First-principles data

B3LYP-D3(BJ) saddle energies with OrbMol vibrations in transition-state theory gives Ge(iPr)Cl2(N(C(C)C)C(C)CF), 400 °C a log10 of the selectivity for oxide of 0.10.

B3LYP-D3(BJ) saddle energies with OrbMol vibrations in transition-state theory gives dimethyltin diethylamide dimethylamide at a temperature of 200 °C a log10 of the selectivity for oxide of 8.14.

B3LYP-D3(BJ) saddle energies with OrbMol vibrations in transition-state theory predicts that dimethylchloroborane at a temperature of 300 °C has a log10 of the selectivity for oxide of -3.40.

B3LYP-D3(BJ) saddle energies with OrbMol vibrations in transition-state theory predicts that Me2Ge(OMe)2 at 450 °C has a log10 of the selectivity for oxide of 1.86.